crystal & space group & method & remark & result \\
\hline
Pd2AuGa & Fmmm, No. 69 & r2SCAN & - & mean Bader atomic volume of palladium 15.8 Å3; mean Bader atomic volume of gold 17.9 Å3; mean Bader atomic volume of gallium 11.8 Å3 \\
Co2Ni & I4/mmm, No. 139 & r2SCAN & metallic, and in good metals electrons carry most of the heat & Pugh's ratio B/G 2.00; v_l 6.24 km s⁻¹; speed of sound (transverse waves) 3.42 km s⁻¹; average sound velocity 3.81 km s⁻¹; Θ_D 515 K; theoretical minimum κ_L 1.5 W/mK \\
BaCaAu4 & P6/mmm, No. 191 & r2SCAN & - & mean atomic volume 25.4 A^3/atom \\
Y4NiAl3 & P4/mmm, No. 123 & r2SCAN & - & number of 4d electrons per yttrium atom in filled states 2.2; band center ε_4d − E_F of occupied Y states -2.07 eV; number of 3d electrons per nickel atom in filled states 8.9; band center ε_3d − E_F of occupied Ni states -1.83 eV; number of 3p electrons per aluminum atom in filled states 2.2; band center ε_3p − E_F of occupied Al states -2.17 eV \\
CsHoW2O8 & P-3m1 & HSE06 & 4f levels left out & calculated electronic band gap 6.21 eV \\
Rb2Te3 & Immm & r2SCAN+rVV10 & - & electron mass parallel to the a-axis 0.12 m_0; m_e*[010] 0.28 m_0; effective mass of electrons along the crystallographic c axis 6.1 m_0 \\
RbKSr2Bi2 & P4mm, No. 99 & r2SCAN+rVV10 & - & conduction-band effective mass 0.20 m_0 \\
Zn2MnTe3 & P3m1, No. 156 & r2SCAN+rVV10 shifted to the HSE06 gap & - & calculated absorption edge offset above E_g 0.14 eV; absorption threshold for vertical transitions at α = 10 μm⁻¹ 3.03 eV; α_direct at λ = 589 nm 0.00 per μm; ideal solar cell efficiency η (thickness L = 0.5 μm, direct absorption) 12.8 % \\
La3CS2 & C2/c & r2SCAN & - & mean atomic volume 24.4 A^3/atom \\
Sr2SiF8 & C2/m, No. 12 & r2SCAN shifted to the HSE06 gap & - & RI at 589 nm (along b) 1.41; principal refractive index at 589 nm (axis inclined 31° to c) 1.43; 589 nm refractive index along an indicatrix axis inclined at 51° to a 1.43 \\
MnRh5Zn6 & Immm, No. 71 & r2SCAN & - & net magnetic moment μ 0.00 μB/atom \\
K2AgLaCl6 & P2_1/c, No. 14 & r2SCAN+rVV10 shifted to the HSE06 gap & - & absorption threshold for vertical transitions at α = 1 μm⁻¹ 5.39 eV; calculated absorption edge offset above E_g 0.27 eV; absorption threshold for vertical transitions at α = 10 μm⁻¹ 5.54 eV; α_direct at λ = 589 nm 0.00 per μm; ideal solar cell efficiency η (thickness L = 0.5 μm, direct absorption) 0.0 % \\
Fe2Ni3Ir5 & C2/m, No. 12 & r2SCAN & - & modulus of rigidity (G) 135 GPa; Young's modulus 348 GPa; negative ratio of transverse to axial strain 0.29; density 16.2 g/cm3; B 272 GPa; universal elastic anisotropy (A_U) 0.56 \\
beta-AgVO3 & Cm, No. 8 & r2SCAN & - & DOS effective mass m_d* of the conduction band 6.5 m_0; N_C (300 K) 4.1e+20 cm^-3; energy separation between the two lowest conduction bands 0.02 eV; hole eff. mass 7.5 m_0; density of states effective mass of holes 13 m_0; N_v at 300 K 1.2e+21 cm^-3 \\
Ba4CaMg5 & P4/mmm, No. 123 & r2SCAN & - & reflectivity for light of wavelength 450 nm 53 %; reflectivity for light of wavelength 550 nm 56 %; reflectivity for light of wavelength 633 nm 51 %; reflectivity for light of wavelength 650 nm 50 % \\
Hf6RhSb2 & P-62m, No. 189 & r2SCAN & - & V_zz(Rh) 18.5 ×10²¹ V/m²; quadrupole asymmetry parameter for rhodium 0.00; V_zz(Sb) -2.27 ×10²¹ V/m²; quadrupole asymmetry parameter for antimony 0.00; magnitude of C_Q(Sb) 29.8 MHz; highest nuclear quadrupole resonance frequency of antimony 8.94 MHz \\
CeCu4Al8 & I4/mmm & r2SCAN & - & Cu–Al nearest-neighbor distance 2.56 Å; smallest copper–copper separation d_min 2.56 Å; smallest aluminum–aluminum separation d_min 2.67 Å; Ce–Al nearest-neighbor distance 3.07 Å \\
C12H11ClFeO & P2_1, No. 4 & r2SCAN+rVV10 & - & number of 2p electrons per oxygen atom in filled states 4.6; barycentre of the filled part of the O 2p band referenced to the valence band edge E_v -4.12 eV; number of 3p electrons per chlorine atom in filled states 5.1; barycentre of the filled part of the Cl 3p band referenced to the valence band edge E_v -3.50 eV \\
Sc3ZrP3 & P2_13, No. 198 & r2SCAN & - & wavelength of the dip in R(λ) 490 nm; reflectivity at the dip 33 % \\
MgTiSiO5 & Cc & r2SCAN & - & mean Bader atomic volume of magnesium 5.3 Å3; mean Bader atomic volume of titanium 6.8 Å3; mean Bader atomic volume of silicon 2.8 Å3; mean Bader atomic volume of oxygen 14.8 Å3 \\
RbFe2AuI8 & C2/m & r2SCAN+U+rVV10 & - & number of 4p electrons per rubidium atom in filled states 6.0; barycentre of the filled part of the Rb 4p band referenced to the valence band edge E_v -10.75 eV; number of 3d electrons per iron atom in filled states 6.1; barycentre of the filled part of the Fe 3d band referenced to the valence band edge E_v -5.50 eV; number of 5d electrons per gold atom in filled states 9.6; barycentre of the filled part of the Au 5d band referenced to the valence band edge E_v -3.34 eV \\
CaPdO3 & R-3, No. 148 & r2SCAN shifted to the HSE06 gap & - & ordinary refractive index at 589 nm 2.65; refractive index for 589 nm light polarised parallel to the c-axis 2.40 \\
W5RuIr4 & P4/mmm & r2SCAN & - & wavelength of the dip in R(λ) 580 nm; reflectivity at the dip 56 % \\
Ba2UO2N2 & I4/mmm & r2SCAN & - & number of 5p electrons per barium atom in filled states 5.9; barycentre of the filled part of the Ba 5p band referenced to the valence band edge E_v -12.55 eV; number of 6d electrons per uranium atom in filled states 1.9; barycentre of the filled part of the U 6d band referenced to the valence band edge E_v -3.57 eV; number of 5f electrons per uranium atom in filled states 2.7; barycentre of the filled part of the U 5f band referenced to the valence band edge E_v -2.20 eV \\